First-principles data

G0W0@r2SCAN gives calcium-ferrite-type CaGa2O4 (space group Pnma) a calculated Eg,dir − Eg (G0W0, no excitonic effects) of 0.14 eV.